Task: estimate the r2SCAN+U result for orthorhombic thulium manganese oxide (TmMnO$_3$) (Pnma).
Answer: Curie temperature without 4f moments 84 K, mean field temperature without 4f moments 134 K, Curie Weiss temperature without 4f moments 134 K, magnon bandwidth 36 meV, spin wave stiffness 30 meV Å² and exchange stiffness 0.86 pJ/m

Task: estimate the r2SCAN meta-GGA result for NdCrOS2 (C2/m).
Answer: Curie temperature without 4f moments 75 K, mean field temperature without 4f moments 157 K, Curie Weiss temperature without 4f moments 152 K, magnon bandwidth 48 meV, spin wave stiffness 30 meV Å² and exchange stiffness 0.43 pJ/m

Q: What does r2SCAN meta-GGA give for Pr3Fe5O12 (Ia-3d)?
A: The Curie temperature without 4f moments is 594 K, the mean field temperature without 4f moments is 936 K, the Curie Weiss temperature without 4f moments is -1030 K, the magnon bandwidth is 145 meV, the spin wave stiffness is 898 meV Å² and the exchange stiffness is 7.0 pJ/m.

Task: estimate the r2SCAN+U result for perovskite SmMnO$_3$.
Answer: Curie temperature without 4f moments 132 K, mean field temperature without 4f moments 210 K, Curie Weiss temperature without 4f moments 210 K, magnon bandwidth 57 meV, spin wave stiffness 49 meV Å² and exchange stiffness 1.3 pJ/m

Task: estimate the r2SCAN+U result for orthorhombic NdMnO$_3$.
Answer: Curie temperature without 4f moments 166 K, mean field temperature without 4f moments 265 K, Curie Weiss temperature without 4f moments 265 K, magnon bandwidth 72 meV, spin wave stiffness 63 meV Å² and exchange stiffness 1.7 pJ/m

Task: estimate the r2SCAN+U result for monoclinic terbium nickel manganese oxide (Tb$_2$NiMnO$_6$) (P2$_1$/c).
Answer: Curie temperature without 4f moments 126 K, mean field temperature without 4f moments 183 K, Curie Weiss temperature without 4f moments 172 K, magnon bandwidth 83 meV, spin wave stiffness 75 meV Å² and exchange stiffness 1.4 pJ/m

Task: estimate the r2SCAN meta-GGA result for DyNi4Au (F-43m).
Answer: Curie temperature without 4f moments 132 K, mean field temperature without 4f moments 223 K, Curie Weiss temperature without 4f moments 223 K and magnon bandwidth 523 meV

Task: estimate the r2SCAN meta-GGA result for SmFe2Ge2 (I4/mmm).
Answer: Curie temperature without 4f moments 971 K, mean field temperature without 4f moments 1540 K, Curie Weiss temperature without 4f moments 1540 K and magnon bandwidth 628 meV